Simulation summary

Crystal; System; Theory; Remark; Activation barrier (from the adsorbed state) [eV]; Transition-state energy (relative to the separated reactants) [eV]; Reverse barrier (from the adsorbed products) [eV]; Overall barrier (largest rise from any state to a later one, desorption included) [eV]
F/NH-terminated β-Si₃N₄(0001) (6.0 F/nm², 6.0 NH/nm²); ligand transfer F* + SiHCl(CH3)2 → Cl* + SiHF(CH3)2, which hands Cl to a top Si atom (originally bonded to 3 N and 1 F), 1.50 nm² cell; RPBE//r2SCAN+rVV10; r2SCAN+rVV10 missed its lab check on barriers; 2.61; 2.93; 2.34; 2.93
H-terminated Si(110) (one H per surface Si atom); etch step (*Si)(*SiH)2Si• + CF4(g) → (*Si)(*SiH)2SiF + CF3(g) (the dangling bond taking F from CF4), 1.25 nm² cell; HSE06-D3(BJ)//r2SCAN+rVV10 with a ωB97M-V cluster correction; "r2SCAN+rVV10 missed its lab check on barriers; semilocal DFT tends to lower or remove radicals' barriers"; 1.65; 1.53; 1.87; 1.65